First-principles data

1. KTcAs (space group P4/nmm, No. 129): r²SCAN largest atomic moment 0.61 μB, magnetisation 0.11 T, size of the spin polarisation at Fermi level 32 %, lead of parallel spins over the best other order 14 meV per magnetic atom
2. Mg4Zr5Zn (space group P4/mmm, No. 123): r²SCAN largest atomic moment 0.56 μB, magnetisation 0.00 T, size of the spin polarisation at Fermi level 0.0 %, lead of parallel spins over the best other order 0.0 meV per magnetic atom
3. MnNiGe (space group R3m, No. 160): r²SCAN largest atomic moment 3.67 μB, magnetisation 1.01 T, size of the spin polarisation at Fermi level 7 %, lead of parallel spins over the best other order 9 meV per magnetic atom
4. PbFCl-type EuOCl: r2SCANh largest atomic moment 5.93 μB, magnetisation 1.32 T, lead of parallel spins over the best other order 0.0 meV per magnetic atom
5. Mg4Mn2As2Te3 (space group R-3m, No. 166): r2SCAN+rVV10 largest atomic moment 4.02 μB, magnetisation 0.00 T, lead of parallel spins over the best other order -323 meV per magnetic atom
6. Lu2Mo2O7 (space group I41/a): r2SCAN+U largest atomic moment 1.14 μB, magnetisation 0.35 T
7. NbSI (space group F-43m, No. 216): r2SCAN+rVV10 (remark: the magnetic order is undecided) largest atomic moment 0.39 μB, magnetisation 0.08 T, lead of parallel spins over the best other order 0.0 meV per magnetic atom
8. Cr2GeC MAX phase (space group P63/mmc): r²SCAN largest atomic moment 1.94 μB, magnetisation 0.00 T, size of the spin polarisation at Fermi level 0.0 %, lead of parallel spins over the best other order -52 meV per magnetic atom
9. MnP4 (space group C2/c, No. 15): r2SCAN+rVV10 (remark: the magnetic order is undecided) largest atomic moment 1.20 μB, magnetisation 0.00 T, size of the spin polarisation at Fermi level 0.0 %, lead of parallel spins over the best other order -3 meV per magnetic atom
10. NaTi2MoO6 (space group Cm, No. 8): r2SCAN+U largest atomic moment 1.65 μB, magnetisation 0.26 T, lead of parallel spins over the best other order 0.0 meV per magnetic atom
11. SrMnSi2O6 (space group I4/m, No. 87): r2SCAN+U largest atomic moment 4.08 μB, magnetisation 0.00 T, lead of parallel spins over the best other order -40 meV per magnetic atom
12. CeNi5As3 (space group Cmcm, No. 63): r²SCAN largest atomic moment 1.02 μB, size of the spin polarisation at Fermi level 0.0 %